Within PET-OMat-S (machine-learned potential), SrS3 in Aea2, no. 41 is found to have an enthalpy of formation of -1.0 eV/atom.
Within PBEsol, NdScO3 in Pnma is found to have a net magnetic moment μ of 0.6 μ_B/atom.
ordered Cs0.5Rb1.5LiSb in Pm, no. 6 was studied in PBEsol, where its effective mass of electrons equals 0.16 m_e.
Mo at the Ti position (site 2 of 4) in Ti4Cu3Al in P4mm, no. 99 (1 of 16 replaced) was studied in r2SCAN+SOC, where its N(E) within ~0.4 eV of EF equals 0.585 states/eV per atom.